Calculated properties

WSrO4 in P2/c, #13 was studied in DFT (PBEsol), where its average distance from Sr to its 8 nearest neighbors equals 2.569 Å.
Within DFT (r2SCAN), Ag3Sr2BaO6 in C2/m, #12 is found to have an average distance from Sr to its 8 nearest neighbors of 2.712 Å and an average distance from Ba to its 8 nearest neighbors of 2.778 Å.
Within DFT (PBEsol), ordered Sr0.5Ca0.5WO4 in P2, #3 is found to have an average distance from Sr to its 8 nearest neighbors of 2.548 Å and an average distance from Ca to its 8 nearest neighbors of 2.503 Å.